Compound; Case; Functional; Remark; Initial-state O 1s binding-energy shift (relative to its element's mean in the defect-free film) [eV]; Initial-state O 1s binding-energy shift (relative to the same atom without the defect) [eV]
low-density a-InGaZnO4 model with ρ = 4.75 g·cm⁻³; "O atom (bonded to 1 In and 2 Zn; 2.76 Å from the defect) at an O vacancy holding one H (charge +1; as H on metal; the missing O was bonded to 1 Ga and 3 Zn; nearest metals Ga at 1.7 Å, Zn at 2.0 Å, Zn at 2.3 Å, Zn at 2.6 Å and Ga at 3.8 Å)"; r2SCAN meta-GGA; "not checked against measurements; a learned potential made the glass; without the cell's charged background, about 0.2 eV higher per unit of positive charge; with the core hole its sign may differ"; 0.36; 0.35